Calculated properties

| crystal | symmetry | theory | remark | energy of formation [eV per atom] |
|---|---|---|---|---|
| MgHgSe2 | Pna2_1 | r²SCAN+D3(BJ)-ATM+SOC | doubtful: it includes the strain energy of another functional's geometry | -0.85 |
| ZrTi2WN2 | Amm2 | DFT (LDA) | doubtful: it includes the strain energy of another functional's geometry | -1.43 |
| BaGa4O7 | C2/c | DFT (LDA) | doubtful: it includes the strain energy of another functional's geometry | -2.41 |
| MgLa2Co2 | Immm | AM05 | doubtful: it includes the strain energy of another functional's geometry | 0.03 |
| Ba3Pd3Cu | C2/m | r²SCAN+SOC | doubtful: it includes the strain energy of another functional's geometry | -0.45 |
| MgPbSnSe3 | P3m1 | hybrid DFT (HSE06) | - | -0.75 |
| Pb6Te3Se2S | Pmm2 | DFT (LDA) | - | -0.43 |
| Ir2ZnGa | P4/mmm | DFT (r2SCAN) | - | -0.39 |